Computed values

Calculations on ZrSi [Cmcm] with PBEsol + defect scattering theory (remark: not checked against measurements; may not be converged with the cell's size) yield a residual resistivity per at.% of excess Zr (dilute limit, with Si vacancy as the compensating defect) of 69.4 μΩ cm.
Calculations on gaseous BBr⁺ (doublet, cation of: boron monobromide) with ωB97X-D3(BJ) yield a B-Br distance of 1.748 Å.
Calculations on the adsorbed product of the step N-H* + AlBr3 → N-AlBr2* + HBr on AlN(10-10) fully covered with Al-NH2 and N-H groups (one NH2 per top Al, one H per top N) (1.08 nm⁻² coverage) with r2SCAN on r2SCAN+rVV10 geometries (remark: the product may have lower forms) yield a shift of the vacuum level by the adsorbate (relative to the adsorbate-free surface) of 1.21 eV.
Calculations on a carbon–carbon defect pair (C_{N}–C_{Si}) in β-Si3N4 [P63/m] (charge 0, spin 1/2, on the N site with 3 Si at a mean 1.73 Å, about Cs symmetry, nucleus: C with 3 N at 1.53 to 1.54 Å and 1 C at 1.55 Å, part of the defect, 1.55 Å from the atom with the most spin) with DD-PBE0 on HSE06 geometries yield an isotropic ¹³C hyperfine coupling a of -32.3 MHz, an axial ¹³C hyperfine coupling b (A∥ = a + 2b) of 0.52 MHz and a net spin on the atom (in its Voronoi cell) of -0.007 electrons.
With B2GP-PLYP-D3(BJ)//ωB97X-D3(BJ), we obtain for the dissociative attachment process e + WSCl2 → S + WCl2⁻ in the gas phase (remark: not checked against measurements; a ground state's spin is unsure) a thermochemical threshold energy at 0 K of 3.73 eV.
Calculations on an unsaturated bond on a Si atom bonded to three other Si atoms, close to the interface of SiO2 on Si(001), model 3 (0.8 Å into the Si from interface 2, total charge -1, reaction: Si-H + H in a bond of the channel → bare Si + H2) with HISS (remark: one path at one site in one model; the bonds that change differ from those named; the reactants have a lower arrangement; the products have a lower arrangement; the same calculation in HSE06 missed its lab check) yield a reaction energy (final less initial state) of 0.46 eV.
With ωB97M-V//ωB97X-D3(BJ), we obtain for the gas-phase dissociative ionization e⁻ + AlMeCl → AlMe⁺ + Cl + 2 e⁻ (remark: not checked against measurements) a thermochemical threshold energy at 0 K of 11.24 eV.
With DFT-HSE06, we obtain for an interstitial cobalt atom (Co_{i}) in α-GaN (remark: a lower state may be missing; a further charge may be stable; this method missed its lab check) a highest stable charge of 2 e and a lowest stable charge of 0.00 e.
Calculations on a neutral Sr atom interacting with a neutral Au atom in vacuum (zero of energy at infinitely separated atoms, lowest electronic state obtained) with scalar-relativistic r2SCAN (remark: not checked against measurements) yield an interaction energy (1.4 Å apart) of 41.86 eV, an interaction energy (1.5 Å apart) of 26.98 eV, an interaction energy (1.6 Å apart) of 17.20 eV, an interaction energy (1.8 Å apart) of 6.188 eV, an interaction energy (2 Å apart) of 1.124 eV and an interaction energy (2.2 Å apart) of -1.281 eV.
Calculations on an oxygen–zirconium divacancy (Vac_{O}–Vac_{Zr}) in ZrHfO4 [Pc] (polar orthorhombic phase, Hf and Zr in alternate (001) planes, charge -3, spin 1/2, on the O site with 1 Hf and 2 Zr at a mean 2.11 Å, about C1 symmetry, nucleus: Zr with 6 O at 2.00 to 2.28 Å, with the most spin) with DD-PBE0 on HSE06 geometries yield a quadrupole coupling eQVzz/h of ⁹¹Zr of -36.4 MHz and a net spin on the atom (in its Voronoi cell) of 0.296 electrons.
With DFT-PBEsol, we obtain for polar orthorhombic (Pca21) HfO2 with Sc on 6.25% of the cation sites and W on 3.12% of the cation sites (stress-free, one quasi-random Hf29Sc2WO64 cell, single domain, axis 1 the long one and 3 along the polarization as counted from fluorite) (remark: not checked against measurements) a piezoelectric constant e33 of -1.39 C/m², a piezoelectric constant e31 of -1.81 C/m², a piezoelectric constant e32 of -1.49 C/m², a piezoelectric constant e15 of -0.28 C/m² and a piezoelectric constant e24 of 0.68 C/m².
With DFT-PBEsol, we obtain for polar orthorhombic (Pca21) Hf0.25Zr0.75O2 (stress-free, one quasi-random Zr24Hf8O64 cell) (remark: not checked against measurements) a mean optical permittivity of 5.43.
Calculations on the reaction Ti(N(CH3)2)* → Ti* + N(CH3)2* on Si/Ti-terminated C54-TiSi2(131) (axes a < b < c) with rev-vdW-DF2 (remark: this method missed its lab check) yield an activation barrier from the adsorbed reactant of 1.15 eV.
With r2SCAN+rVV10, we obtain for Zn on pristine free-standing 1L h-BN (single atom) (adsorption site, 72-atom periodic sheet) a highest filled level relative to the vacuum (on the atom's side) of -6.07 eV and a lowest empty level relative to the vacuum (on the atom's side) of -1.05 eV.
Calculations on w-Al0.67Sc0.33N:B with B at 16.7% of cation sites ((0001) film, +1% epitaxial strain, one Al24Sc16B8N48 SQS supercell) with DFT-PBEsol (remark: not checked against measurements) yield a lattice constant a of 3.255 Å and a lattice constant c of 4.783 Å.
Calculations on Si on Ga's site in InGaZnO4 [P2/m] (Ga and Zn ordered in rows, charge +1, Cs symmetry, atom: the defect's Si, with 4 O as neighbours) with DFT-r2SCAN yield an on-site force constant (stiffest axis, with all other atoms held) of 44.1 eV/Å², an on-site force constant (middle axis, with all other atoms held) of 41.6 eV/Å² and an on-site force constant (softest axis, with all other atoms held) of 28.9 eV/Å².